Simulation summary

a free-standing (0001) film of 7 cation layers cut from α (corundum, R-3c) Al2O3, indexed on a 4.8 × 4.8 × 13.0 Å cell, 2×2 cell, bare, doped with 2 N for O and 1 O vacancy per 78 Å² cell, dopants in the outermost cation layer by LDA on r2SCAN+rVV10 geometries (remark: the same calculation in r2SCAN+rVV10 missed its lab check) → segregation energy (mid-slab reference, negative values favourable) -0.567 eV per N
free-standing (001) slab of polar orthorhombic (Pca21) Hf0.5Zr0.5O2 with 6 cation layers, polar axis c, Hf and Zr in alternate planes, 1×2 cell, with 2 × (OH⁻ added on the positive face and H⁺ added on the negative face), doped with 1 N for O and 1 F for O per 53 Å² cell, dopants in the outermost cation layer at the polarization's negative face by PBEsol on r2SCAN+rVV10 geometries (remark: the same calculation in r2SCAN+rVV10 missed its lab check) → segregation energy (mid-slab reference, negative values favourable) -1.603 eV per N
free-standing (100) slab of polar orthorhombic (Pca21) ZrO2 with 6 cation layers, polar axis c, 1×2 cell, bare, doped with 1 N for O and 1 F for O per 51 Å² cell, dopants in the outermost cation layer by r2SCAN+rVV10 (remark: this method missed its lab check; the doped film is only metastable with the dopants in the middle) → segregation energy (mid-slab reference, negative values favourable) -0.812 eV per N
slab model of the monoclinic HfO2 (001) surface (P21/c, free-standing, 6 cation layers), 2×1 cell, bare, doped with 1 N for O and 1 F for O per 53 Å² cell, dopants in the outermost cation layer by r2SCAN on r2SCAN+rVV10 geometries (remark: the same calculation in r2SCAN+rVV10 missed its lab check) → segregation energy (mid-slab reference, negative values favourable) -0.898 eV per N